Relaxed structures from a DFT study of interstitial Ti at the 90° Shockley partial in Ge (Fd-3m)

They can include metastable forms and reference structures, such as a clean host or a free molecule. Learned potentials proposed many of the starting structures, and made any amorphous part.

The defect in the dipole's cell (Ge576Ti, charge +2), relaxed in r2SCAN:
577
Lattice="19.6782 -19.7375 0.0104 21.9969 19.7375 -0.0297 0 0 16.0607" pbc="T T T"
Ge 20.515 -16.857 0.021
Ge 22.795 -16.024 0.016
Ge 15.751 -13.55 0.014
Ge 22.697 -13.568 0.009
Ge 18.069 -12.732 0.014
Ge 24.975 -12.709 0.004
Ge 11.014 -10.297 0.016
Ge 18.026 -10.266 0.008
Ge 24.936 -10.27 -0.003
Ge 20.347 -9.452 0.003
Ge 20.365 -6.991 0.002
Ge 29.546 -6.29 0.016
Ge 8.616 -6.15 0.01
Ge 15.733 -6.158 0
Ge 29.574 -3.862 0.005
Ge 8.531 -3.674 0
Ge 15.83 -3.689 -0.001
Ge 36.307 -3.749 0.026
Ge 31.925 -3.081 0.042
Ge 3.834 -2.884 0.025
Ge 18.201 -2.876 -0.005
Ge 18.51 -0.423 0.002
Ge 38.263 -0.422 0.028
Ge 1.143 0.416 0.043
Ge 35.921 0.421 0.022
Ge 7.678 2.911 -0.005
Ge 21.149 2.875 -0.006
Ge 35.547 2.877 0.002
Ge 14.36 3.019 0.012
Ge 30.672 3.51 0.037
Ge 23.497 3.704 -0.011
Ge 37.858 3.723 -0.005
Ge 16.661 3.766 -0.002
Ge 30.68 6.04 0.019
Ge 16.724 6.202 -0.001
Ge 23.613 6.165 -0.008
Ge 33.017 6.935 -0.006
Ge 19.028 7.011 -0.007
Ge 25.957 6.97 -0.007
Ge 25.988 9.439 -0.006
Ge 19.05 9.459 -0.002
Ge 14.459 10.244 0.009
Ge 28.324 10.245 0.006
Ge 21.354 10.284 -0.008
Ge 14.441 12.678 0.028
Ge 21.318 12.742 -0.005
Ge 28.296 12.727 -0.004
Ge 16.711 13.541 0.009
Ge 23.624 13.562 -0.008
Ge 23.527 16.021 -0.005
Ge 18.89 16.855 0.009
Ge 31.349 -0.529 0.109
Ge 3.506 -0.419 0.087
Ge 7.953 0.443 0.074
Ge 13.922 0.642 0.271
Ge 11.604 0.647 1.304
Ge 11.046 2.999 1.839
Ge 12.2 -6.086 1.943
Ge 12.233 -3.581 1.875
Ge 24.3 0.419 1.932
Ge 8.719 7.055 1.934
Ge 17.063 -16.839 2.033
Ge 19.358 -16.011 2.031
Ge 19.244 -13.555 2.021
Ge 26.127 -13.535 1.997
Ge 14.555 -12.751 2.025
Ge 21.545 -12.738 2.015
Ge 14.526 -10.268 2.012
Ge 21.497 -10.283 2.009
Ge 28.374 -10.262 1.976
Ge 23.799 -9.459 2.008
Ge 30.695 -9.531 1.998
Ge 9.845 -9.443 2.025
Ge 16.86 -9.446 2.02
Ge 30.68 -7.116 2.002
Ge 16.88 -6.972 2.02
Ge 23.798 -7.012 2.003
Ge 9.847 -6.932 2.013
Ge 19.223 -6.163 2.013
Ge 26.114 -6.226 1.992
Ge 26.083 -3.783 1.98
Ge 5.038 -3.696 2.038
Ge 19.32 -3.698 2.016
Ge 28.382 -2.982 1.99
Ge 21.666 -2.867 2.001
Ge 7.358 -2.832 2.045
Ge 14.675 -2.817 1.984
Ge 28.771 -0.465 1.97
Ge 21.938 -0.412 1.988
Ge 17.483 0.426 2.033
Ge 39.393 0.436 2.009
Ge 4.271 2.881 2.018
Ge 17.718 2.882 2.01
Ge 24.653 2.867 1.985
Ge 27.051 3.647 1.973
Ge 34.304 3.644 2.015
Ge 20.039 3.71 2.004
Ge 6.515 3.761 1.98
Ge 13.275 3.895 1.993
Ge 27.134 6.125 1.988
Ge 34.223 6.127 2.003
Ge 20.148 6.168 2.001
Ge 13.303 6.3 2.004
Ge 29.505 6.895 2.024
Ge 15.611 7.034 2.007
Ge 22.468 6.996 1.998
Ge 29.52 9.408 2.008
Ge 15.616 9.462 2.015
Ge 22.503 9.458 2.001
Ge 17.906 10.284 2.005
Ge 24.826 10.277 1.999
Ge 17.872 12.728 2.009
Ge 24.799 12.743 2.003
Ge 20.158 13.562 2.005
Ge 27.121 13.572 2.003
Ge 20.058 16.013 2.005
Ge 22.338 16.85 2.001
Ge 22.034 19.313 2.008
Ge 32.964 -6.317 2.069
Ge 33.011 -3.891 2.087
Ge 35.206 -2.893 2.054
Ti 30.807 -1.937 2.086
Ge 34.823 -0.455 2.05
Ge 15.172 -0.386 2.081
Ge 4.676 0.43 2.096
Ge 31.969 2.724 2.054
Ge 7.089 -0.361 2.2
Ge 32.43 0.272 2.315
Ge 11.739 -0.36 3.608
Ge 11.13 -2.768 3.91
Ge 27.626 0.384 3.933
Ge 9.892 3.847 3.861
Ge 9.877 6.27 3.918
Ge 20.525 -16.85 4.04
Ge 22.803 -16.013 4.036
Ge 15.762 -13.554 4.031
Ge 22.697 -13.562 4.025
Ge 18.077 -12.733 4.031
Ge 24.984 -12.735 4.016
Ge 11.012 -10.304 4.03
Ge 18.033 -10.271 4.023
Ge 24.937 -10.291 4.012
Ge 20.352 -9.456 4.02
Ge 27.232 -9.479 3.992
Ge 13.342 -9.428 4.011
Ge 27.219 -7.05 4.006
Ge 20.37 -6.997 4.016
Ge 13.351 -6.924 3.987
Ge 29.538 -6.336 3.993
Ge 22.689 -6.169 4.015
Ge 8.685 -6.061 4.031
Ge 15.714 -6.13 4.026
Ge 29.524 -3.925 3.994
Ge 36.343 -3.751 4.044
Ge 22.778 -3.714 4.007
Ge 15.783 -3.649 4.032
Ge 8.671 -3.539 4.025
Ge 3.805 -2.892 4.037
Ge 18.176 -2.861 4.026
Ge 25.099 -2.877 4.016
Ge 3.482 -0.427 4.045
Ge 25.314 -0.424 3.969
Ge 38.323 -0.417 4.019
Ge 1.156 0.424 4.028
Ge 20.849 0.424 4.03
Ge 35.995 0.429 3.985
Ge 28.179 2.799 3.996
Ge 14.296 2.907 3.977
Ge 21.16 2.877 4.008
Ge 35.562 2.874 4.018
Ge 7.626 3.011 4.015
Ge 16.607 3.712 4.012
Ge 23.51 3.704 3.994
Ge 37.869 3.724 4.014
Ge 30.677 6.009 4.034
Ge 16.702 6.166 4.012
Ge 23.624 6.17 3.999
Ge 33.013 6.923 4.013
Ge 19.01 6.988 4.008
Ge 25.971 6.978 3.992
Ge 12.165 7.06 4.011
Ge 19.04 9.44 4.008
Ge 12.16 9.477 4.019
Ge 26.006 9.456 4
Ge 14.469 10.244 4.028
Ge 21.344 10.272 4.009
Ge 28.348 10.281 4.005
Ge 21.31 12.729 4.012
Ge 28.343 12.781 4.004
Ge 16.727 13.54 4.019
Ge 23.613 13.553 4.009
Ge 23.507 16.01 4.009
Ge 18.921 16.856 4.019
Ge 18.484 -0.407 4.083
Ge 14.033 0.445 4.061
Ge 30.673 3.463 4.061
Ge 14.46 12.671 4.057
Ge 31.838 -3.089 4.186
Ge 8.051 0.623 4.304
Ge 31.239 -0.62 4.525
Ge 10.36 0.635 5.345
Ge 28.918 -0.572 5.738
Ge 10.926 2.977 5.87
Ge 19.244 -13.558 6.042
Ge 26.127 -13.516 6.038
Ge 14.563 -12.742 6.034
Ge 21.546 -12.738 6.036
Ge 14.53 -10.263 6.017
Ge 21.5 -10.281 6.03
Ge 28.384 -10.266 5.996
Ge 23.803 -9.455 6.02
Ge 30.683 -9.468 6.026
Ge 9.842 -9.447 6.035
Ge 16.864 -9.447 6.027
Ge 16.887 -6.979 6.022
Ge 23.815 -7.006 6.02
Ge 30.673 -7.044 6.037
Ge 9.845 -6.942 6.035
Ge 19.228 -6.168 6.023
Ge 26.124 -6.196 6.012
Ge 12.193 -6.093 6.011
Ge 26.196 -3.758 6.005
Ge 5.019 -3.718 6.033
Ge 19.331 -3.707 6.019
Ge 12.219 -3.59 5.986
Ge 28.506 -2.961 5.987
Ge 21.676 -2.87 6.019
Ge 35.206 -2.897 6.033
Ge 7.319 -2.827 6.023
Ge 21.961 -0.418 6.025
Ge 34.964 -0.432 5.992
Ge 24.292 0.428 6.002
Ge 39.432 0.432 6.023
Ge 4.278 2.895 6.034
Ge 17.704 2.877 6.024
Ge 24.642 2.877 6.003
Ge 13.236 3.738 5.995
Ge 20.035 3.703 6.014
Ge 27.025 3.679 5.994
Ge 34.326 3.659 6.035
Ge 6.527 3.786 6.044
Ge 27.121 6.148 6.004
Ge 34.237 6.138 6.019
Ge 13.272 6.182 6.002
Ge 20.145 6.165 6.015
Ge 29.488 6.92 6.013
Ge 8.736 7.039 5.952
Ge 15.577 6.989 6.02
Ge 22.47 6.986 6.01
Ge 15.6 9.43 6.033
Ge 22.502 9.448 6.014
Ge 29.512 9.422 6.009
Ge 17.898 10.256 6.016
Ge 24.825 10.262 6.011
Ge 17.873 12.701 6.017
Ge 24.793 12.729 6.013
Ge 20.157 13.555 6.021
Ge 27.112 13.553 6.011
Ge 20.067 16.01 6.026
Ge 22.349 16.852 6.024
Ge 22.09 19.322 6.029
Ge 17.056 -16.848 6.058
Ge 19.353 -16.017 6.052
Ge 32.977 -6.286 6.068
Ge 14.631 -2.814 6.067
Ge 6.805 -0.389 6.133
Ge 4.503 0.427 6.079
Ge 17.311 0.433 6.094
Ge 32.004 2.752 6.091
Ge 33.001 -3.862 6.175
Ge 14.888 -0.346 6.201
Ge 32.648 0.328 6.331
Ge 10.227 -0.394 7.623
Ge 27.889 0.361 7.838
Ge 10.85 -2.806 7.918
Ge 25.48 -0.426 7.946
Ge 9.893 3.837 7.909
Ge 15.747 -13.559 8.048
Ge 22.705 -13.561 8.043
Ge 18.065 -12.734 8.048
Ge 24.982 -12.697 8.037
Ge 11.013 -10.298 8.045
Ge 18.026 -10.268 8.041
Ge 24.948 -10.255 8.031
Ge 13.349 -9.455 8.025
Ge 20.348 -9.45 8.037
Ge 27.248 -9.44 8.002
Ge 13.378 -6.967 8.001
Ge 20.371 -6.989 8.034
Ge 27.261 -7.001 8.017
Ge 15.731 -6.159 8.032
Ge 22.695 -6.164 8.028
Ge 29.564 -6.197 8.035
Ge 8.614 -6.149 8.04
Ge 29.598 -3.754 8.034
Ge 36.329 -3.793 8.027
Ge 8.528 -3.673 8.031
Ge 15.832 -3.69 8.031
Ge 22.801 -3.704 8.022
Ge 18.204 -2.876 8.03
Ge 25.134 -2.871 8.011
Ge 18.515 -0.423 8.035
Ge 38.35 -0.428 8.025
Ge 20.848 0.424 8.017
Ge 36.043 0.388 7.998
Ge 28.204 2.816 7.973
Ge 35.542 2.827 8.047
Ge 7.678 2.912 8.027
Ge 21.154 2.876 8.023
Ge 14.36 3.018 8.043
Ge 30.626 3.568 8.022
Ge 23.505 3.703 8.016
Ge 37.845 3.714 8.038
Ge 16.661 3.769 8.029
Ge 30.662 6.073 8.018
Ge 16.724 6.206 8.029
Ge 23.615 6.164 8.02
Ge 9.868 6.258 7.961
Ge 33.005 6.934 8.018
Ge 12.165 7.033 8.001
Ge 19.028 7.014 8.024
Ge 25.96 6.966 8.019
Ge 25.988 9.436 8.022
Ge 12.159 9.455 8.007
Ge 19.049 9.462 8.029
Ge 14.459 10.247 8.038
Ge 28.325 10.239 8.023
Ge 21.355 10.282 8.024
Ge 21.319 12.738 8.029
Ge 28.296 12.723 8.02
Ge 16.723 13.511 8.018
Ge 23.625 13.56 8.026
Ge 23.526 16.019 8.031
Ge 18.901 16.842 8.026
Ge 20.525 -16.854 8.062
Ge 22.803 -16.018 8.053
Ge 3.834 -2.885 8.061
Ge 3.516 -0.42 8.135
Ge 1.162 0.419 8.102
Ge 7.949 0.443 8.108
Ge 14.441 12.678 8.073
Ge 31.899 -2.983 8.168
Ge 13.921 0.642 8.302
Ge 32.48 -0.647 8.64
Ge 11.604 0.647 9.334
Ge 34.76 -0.624 9.799
Ge 12.233 -3.58 9.904
Ge 11.046 3 9.869
Ge 26.129 -13.533 10.028
Ge 21.545 -12.734 10.047
Ge 14.506 -10.296 10.041
Ge 21.504 -10.277 10.04
Ge 28.375 -10.257 10.005
Ge 16.845 -9.463 10.05
Ge 30.686 -9.502 10.022
Ge 23.806 -9.443 10.038
Ge 30.675 -7.084 10.023
Ge 23.827 -6.992 10.034
Ge 9.846 -6.931 10.042
Ge 19.219 -6.169 10.044
Ge 26.135 -6.171 10.023
Ge 12.199 -6.085 9.973
Ge 19.327 -3.702 10.045
Ge 26.225 -3.718 10.02
Ge 35.213 -3.01 10.046
Ge 21.678 -2.871 10.032
Ge 28.532 -2.907 10.05
Ge 14.675 -2.816 10.015
Ge 21.957 -0.417 10.018
Ge 28.761 -0.443 9.957
Ge 24.326 0.412 9.969
Ge 17.722 2.885 10.039
Ge 24.655 2.863 10.015
Ge 34.181 3.536 10.03
Ge 27.048 3.646 10.009
Ge 20.044 3.713 10.035
Ge 6.518 3.763 10.013
Ge 13.274 3.897 10.022
Ge 27.133 6.126 10.019
Ge 34.168 6.057 10.023
Ge 20.149 6.172 10.033
Ge 13.302 6.302 10.033
Ge 29.497 6.912 10.044
Ge 15.609 7.036 10.037
Ge 22.472 6.995 10.03
Ge 8.719 7.06 9.964
Ge 29.514 9.416 10.033
Ge 15.614 9.464 10.046
Ge 22.504 9.456 10.034
Ge 17.905 10.285 10.038
Ge 24.828 10.272 10.031
Ge 17.865 12.728 10.042
Ge 24.799 12.74 10.036
Ge 20.153 13.559 10.037
Ge 27.122 13.563 10.034
Ge 20.049 16.008 10.036
Ge 22.33 16.847 10.036
Ge 17.058 -16.851 10.064
Ge 19.353 -16.015 10.064
Ge 19.243 -13.558 10.052
Ge 14.513 -12.792 10.051
Ge 9.843 -9.44 10.053
Ge 16.874 -6.983 10.05
Ge 32.965 -6.302 10.11
Ge 32.963 -3.887 10.146
Ge 5.037 -3.702 10.072
Ge 7.357 -2.833 10.079
Ge 15.173 -0.385 10.11
Ge 4.677 0.43 10.14
Ge 17.484 0.428 10.062
Ge 39.366 0.422 10.057
Ge 31.714 2.772 10.099
Ge 4.276 2.881 10.053
Ge 22.018 19.308 10.058
Ge 7.089 -0.362 10.238
Ge 31.057 0.374 10.311
Ge 11.741 -0.359 11.636
Ge 11.131 -2.768 11.94
Ge 35.731 0.357 11.921
Ge 9.893 3.847 11.891
Ge 9.876 6.27 11.946
Ge 24.981 -12.736 12.045
Ge 24.936 -10.293 12.04
Ge 20.345 -9.463 12.047
Ge 27.227 -9.475 12.019
Ge 13.339 -9.428 12.039
Ge 20.372 -7.001 12.044
Ge 27.222 -7.048 12.027
Ge 13.352 -6.924 12.015
Ge 29.529 -6.315 12.024
Ge 22.69 -6.168 12.038
Ge 29.552 -3.912 12.034
Ge 22.798 -3.711 12.036
Ge 25.121 -2.882 12.026
Ge 25.348 -0.426 12.01
Ge 38.159 -0.435 12.007
Ge 27.668 0.374 11.98
Ge 35.494 2.833 12.015
Ge 14.296 2.908 12.006
Ge 21.165 2.876 12.039
Ge 7.629 3.01 12.046
Ge 16.608 3.714 12.041
Ge 23.517 3.701 12.028
Ge 37.82 3.688 12.026
Ge 16.702 6.168 12.042
Ge 23.627 6.167 12.032
Ge 33.004 6.928 12.037
Ge 19.009 6.993 12.041
Ge 25.975 6.973 12.03
Ge 12.162 7.064 12.037
Ge 19.036 9.447 12.045
Ge 12.153 9.482 12.038
Ge 26.009 9.452 12.034
Ge 21.342 10.273 12.042
Ge 28.351 10.274 12.042
Ge 21.304 12.731 12.046
Ge 28.345 12.775 12.038
Ge 23.609 13.551 12.042
Ge 23.5 16.008 12.042
Ge 18.897 16.856 12.046
Ge 20.523 -16.854 12.07
Ge 22.801 -16.016 12.066
Ge 15.734 -13.582 12.054
Ge 22.695 -13.565 12.054
Ge 18.056 -12.751 12.056
Ge 11.011 -10.301 12.055
Ge 18.024 -10.285 12.051
Ge 8.686 -6.063 12.062
Ge 15.713 -6.13 12.055
Ge 36.328 -3.766 12.079
Ge 15.785 -3.649 12.06
Ge 8.673 -3.541 12.056
Ge 31.774 -2.997 12.122
Ge 3.8 -2.895 12.07
Ge 18.178 -2.861 12.051
Ge 3.469 -0.431 12.085
Ge 18.488 -0.407 12.109
Ge 1.134 0.418 12.074
Ge 14.033 0.447 12.089
Ge 20.855 0.423 12.054
Ge 28.162 2.808 12.05
Ge 30.598 3.585 12.127
Ge 30.65 6.083 12.088
Ge 14.464 10.236 12.064
Ge 14.45 12.658 12.084
Ge 16.714 13.53 12.062
Ge 8.058 0.622 12.336
Ge 31.216 -0.64 12.564
Ge 10.365 0.636 13.375
Ge 28.955 -0.634 13.802
Ge 10.928 2.978 13.899
Ge 14.531 -10.261 14.044
Ge 28.38 -10.272 14.019
Ge 23.795 -9.464 14.046
Ge 16.888 -6.978 14.05
Ge 23.807 -7.015 14.045
Ge 19.228 -6.168 14.049
Ge 26.112 -6.207 14.033
Ge 12.194 -6.093 14.039
Ge 32.968 -3.863 14.044
Ge 26.184 -3.77 14.037
Ge 19.33 -3.707 14.046
Ge 12.221 -3.59 14.014
Ge 28.493 -3.013 14.028
Ge 21.672 -2.871 14.036
Ge 24.289 0.426 14.024
Ge 39.302 0.412 14.033
Ge 24.64 2.874 14.046
Ge 13.237 3.74 14.024
Ge 20.035 3.702 14.043
Ge 27.024 3.674 14.047
Ge 34.321 3.682 14.047
Ge 27.122 6.145 14.05
Ge 13.272 6.185 14.028
Ge 20.145 6.164 14.045
Ge 34.237 6.154 14.042
Ge 8.734 7.034 13.98
Ge 22.47 6.986 14.041
Ge 22.502 9.448 14.045
Ge 24.826 10.262 14.042
Ge 24.793 12.728 14.043
Ge 27.114 13.55 14.042
Ge 22.011 19.316 14.05
Ge 17.031 -16.856 14.069
Ge 19.335 -16.03 14.072
Ge 19.231 -13.569 14.066
Ge 26.125 -13.52 14.066
Ge 14.563 -12.738 14.059
Ge 21.535 -12.747 14.062
Ge 21.492 -10.289 14.057
Ge 30.681 -9.481 14.055
Ge 9.844 -9.449 14.067
Ge 16.864 -9.447 14.055
Ge 30.665 -7.06 14.051
Ge 9.847 -6.943 14.065
Ge 32.963 -6.289 14.099
Ge 5.021 -3.72 14.063
Ge 35.177 -2.909 14.083
Ge 7.321 -2.83 14.052
Ge 14.632 -2.814 14.094
Ge 34.866 -0.457 14.074
Ge 21.962 -0.419 14.052
Ge 4.509 0.426 14.105
Ge 17.311 0.433 14.12
Ge 31.987 2.83 14.097
Ge 4.278 2.893 14.062
Ge 17.704 2.877 14.052
Ge 6.527 3.784 14.073
Ge 29.484 6.931 14.084
Ge 15.577 6.986 14.052
Ge 15.6 9.426 14.064
Ge 29.51 9.428 14.062
Ge 17.893 10.264 14.056
Ge 17.862 12.713 14.063
Ge 20.146 13.564 14.054
Ge 20.048 16.021 14.058
Ge 22.335 16.853 14.055
Ge 6.81 -0.391 14.162
Ge 14.888 -0.346 14.229
Ge 32.566 0.409 14.259
Ge 10.231 -0.394 15.652
Ge 10.853 -2.807 15.947
Ge 27.877 0.327 15.901
Ge 9.894 3.836 15.939
Ge 27.238 -9.468 16.03
Ge 13.379 -6.965 16.03
Ge 27.231 -7.035 16.038
Ge 25.096 -2.862 16.012
Ge 25.46 -0.418 15.983
Ge 20.841 0.424 16.041
Ge 28.218 2.789 16.021
Ge 9.867 6.257 15.99
Ge 12.167 7.027 16.031
Ge 12.161 9.447 16.034
Ge 13.353 -9.453 16.055
Ge 22.688 -6.169 16.052
Ge 22.774 -3.708 16.05
